Computed values

second intermediate in the aqueous cleavage of the Si-O bond of Si(OSi(OH)3)2(OH)-OSi(OH)3 (a cluster model of SiO2) by H3PO4, 3 further explicit waters, etchant at 1 mol/L, associative path; at this point: adduct
functional: B3LYP-D4/C-PCM
internuclear distance of the scissile Si–O bond to the leaving group: 2.006 angstrom

the first transition state in the aqueous cleavage of the Si-O bond of Si(CH2SiH3)(OH)2-OSiH3 (a cluster model of a low-k film or a silane's monolayer) by water (helped by H3PO4), 3 further explicit waters, etchant at 1 mol/L, associative path; at this point: Si-O forms and 3 H transfers
functional: B3LYP-D4/C-PCM
internuclear distance of the scissile Si–O bond to the leaving group: 1.816 angstrom
imaginary frequency magnitude: 422 cm-1
length of the forming Si–O bond: 2.053 angstrom
entering group–reaction centre–leaving group angle: 174 °